DFT results

According to PBEsol, Au2HgSiSe2Te2 in Fmm2 (remark: without LO-TO splitting) has a highest zone-center phonon frequency of 349 cm⁻¹.

According to r2SCAN, InAl2N3 in P3m1 (external pressure of 1.5 GPa) has a calculated smallest direct gap of 1.614 eV.

At the PBEsol level, Sc2InAlN4 in R-3m (under uniaxial strain of +2% in the [0001] direction) shows an energy relative to the unstrained cell of 5.116 meV/atom and a uniaxial stress, positive in tension of 7.701 GPa.

According to RPA@r2SCAN, PtSe in P42/mmc has a formation energy of -0.3 eV per atom.